Computed values

diamond cubic silicon in Fd-3m, No. 227, complex formed by an interstitial C atom and C at a substitutional site (C_i–C_Si), charge 0, spin 1, about D2d symmetry, nucleus: Si with 4 Si at 2.35 to 2.36 Å, 7.22 Å from the atom with the most spin, mean of 8 alike; DD-PBE0 on HSE06 geometries (remark: the isotropic part lacks core polarization); ²⁹Si a_iso: -3.55 MHz; A_dip(²⁹Si) (A∥ = A_iso + 2A_dip): -0.35 MHz